Compound; Symmetry; System; Method; Computed bandgap energy [eV]
YNaSeTe; I2_12_12_1; -0.8% biaxial strain in the (001) plane; hybrid DFT (HSE06); 3.16
NaCsSe; P4_2/mmc; -; PBEsol+SOC; 0.92
Al3B2P5; R3m; -; hybrid DFT (HSE06); 1.63
ZrVO4; Pc; -; DFT-PBEsol; 0.00
GaFeMn; I4mm; -; PBEsol+DMFT; 0.00
ScIn2N3; P-3m1; -1.5% biaxial strain in the (0001) plane; SOGGA; 1.24
AlCuCa; P-62m; -; DFT (LDA); 0.00
RbSeO4; P-1; -; DFT-PBEsol; 3.31